Simulation summary

Q: What does DFT-PBEsol give for trigonal Te in P3121 (-1% biaxial strain in the (0001) plane)?
A: The total energy per atom referenced to zero strain is 1.183 meV per atom and the mean in-plane stress σ_∥ (positive = tensile) is -0.457 GPa.

Q: What does PET-OMat-S (machine-learned potential) give for monoclinic GeSi2O6 in C2, No. 5 ([001] axis strained by +2%, remaining dimensions unchanged)?
A: The total energy per atom referenced to zero strain is 1.640 meV per atom and the uniaxial stress (+ tensile, − compressive) is 1.893 GPa.

Q: What does DFT-PBE give for rock-salt AgCl in Fm-3m, No. 225 (ε_[001] = -1.6%, uniaxial)?
A: The total energy per atom referenced to zero strain is 0.418 meV per atom and the uniaxial stress (+ tensile, − compressive) is -0.380 GPa.

Task: estimate the RPBE result for zinc-blende GaAs in F-43m, No. 216 ((001) biaxial strain, ε = +0.75%).
Answer: total energy per atom referenced to zero strain 0.822 meV per atom and mean in-plane stress σ_∥ (positive = tensile) 0.705 GPa

Task: estimate the SevenNet-0 (machine-learned potential) result for cubic Li2NiIn in F-43m, No. 216 ((111) biaxial strain, ε = +2.4%).
Answer: total energy per atom referenced to zero strain 5.082 meV per atom and mean in-plane stress σ_∥ (positive = tensile) 2.188 GPa

Q: What does RPBE give for monoclinic ordered NiGe0.5Si0.5 in P21/m, No. 11 ((100) biaxial strain, ε = -1.6%) (remark: doubtful)?
A: The total energy per atom referenced to zero strain is 3.224 meV per atom.

Q: What does PET-OMat-S (machine-learned potential) give for rhombohedral ordered Hf0.4Zr0.6C in R-3m, No. 166 ((10-10) biaxial strain, ε = +1%)?
A: The total energy per atom referenced to zero strain is 3.875 meV per atom and the mean in-plane stress σ_∥ (positive = tensile) is 4.725 GPa.

Q: What does DFT-PBEsol give for monoclinic ordered W0.5Mo0.5Si2 in P2, No. 3 ((100) biaxial strain, ε = +0.5%)?
A: The total energy per atom referenced to zero strain is 1.050 meV per atom and the mean in-plane stress σ_∥ (positive = tensile) is 2.591 GPa.

Q: What does PET-MAD-S 1.6+D3(BJ) (machine-learned potential) give for layered perovskite Sr2TiO4 ((100) biaxial strain, ε = -0.75%)?
A: The total energy per atom referenced to zero strain is 1.487 meV per atom and the mean in-plane stress σ_∥ (positive = tensile) is -2.366 GPa.

Q: What does SevenNet-0 (machine-learned potential) give for MnP-type NiGe ([001], [100] shear strain component = +1.5%)?
A: The total energy per atom referenced to zero strain is 0.534 meV per atom and the shear component of the stress tensor is 0.837 GPa.

Task: estimate the PBE+D4 result for InBP2 in P-4m2 (+3% biaxial strain in the (001) plane, other dimensions held).
Answer: total energy per atom referenced to zero strain 19.26 meV per atom and mean in-plane stress σ_∥ (positive = tensile) 5.549 GPa

Q: What does SevenNet-l3i5 (machine-learned potential) give for trigonal Ga2NP in P3m1, No. 156 ((0001) biaxial strain, ε = -1.5%)?
A: The total energy per atom referenced to zero strain is 3.327 meV per atom and the mean in-plane stress σ_∥ (positive = tensile) is -2.130 GPa.